Q: What does HSE06 give for Cr on In's site in bixbyite In2O3 [Ia-3] (charge +1, spin 1, on the In site with 6 O at a mean 2.19 Å, about C2 symmetry, nucleus: In with 6 O at 2.12 to 2.32 Å, 3.37 Å from the atom with the most spin, mean of 2 alike) (remark: the isotropic part lacks core polarization)?
A: The smallest-magnitude principal value of the ¹¹⁵In hyperfine tensor is 30.1 MHz, the indium-115 hyperfine tensor eigenvalue with the second-largest absolute value is 30.3 MHz and the principal ¹¹⁵In hyperfine coupling constant of largest magnitude is 33.5 MHz.

Q: What does HSE06 give for a Sb dopant on a Ga site in IGZO [P2/m, monoclinic] (Ga and Zn ordered in rows, charge +1, spin 1/2, about Cs symmetry, nucleus: In with 6 O at 2.15 to 2.27 Å, 3.78 Å from the atom with the most spin) (remark: this charge is never the stable one; the isotropic part lacks core polarization)?
A: The smallest-magnitude principal value of the ¹¹⁵In hyperfine tensor is 64.5 MHz, the indium-115 hyperfine tensor eigenvalue with the second-largest absolute value is 64.9 MHz and the principal ¹¹⁵In hyperfine coupling constant of largest magnitude is 72.0 MHz.